[r²SCAN+rVV10] layered hexagonal AlN alloyed with Mg and Hf (8.33% and 8.33% of the cation sublattice, respectively), flat layers imposed, film constrained in plane to the (0001) net of the wurtzite phase, equibiaxial strain -2%, alloy modeled by one Al40Mg4Hf4N48 SQS: mean net Bader charge of Al = 2.52 e, mean net Bader charge of Mg = 1.69 e, mean net Bader charge of Hf = 2.32 e, mean net Bader charge of N = -2.44 e
[r²SCAN+rVV10] Mg/Si co-doped rocksalt Al0.75Sc0.25N with 4.17% Mg and 4.17% Si on the cation sites, fully relaxed, single Al32Sc12Si2Mg2N48 SQS: mean net Bader charge of Al = 2.53 e, mean net Bader charge of Sc = 1.89 e, mean net Bader charge of Mg = 1.71 e, mean net Bader charge of Si = 3.09 e, mean net Bader charge of N = -2.36 e
[r²SCAN+rVV10] layered hexagonal (held flat) AlN with Mg on 16.7% of the cation sites and Ti on 16.7% of the cation sites, clamped to the wurtzite phase's (0001) plane at +2% biaxial strain, one quasi-random Al32Mg8Ti8N48 cell: mean net Bader charge of Al = 2.52 e, mean net Bader charge of Mg = 1.70 e, mean net Bader charge of Ti = 2.04 e, mean net Bader charge of N = -2.31 e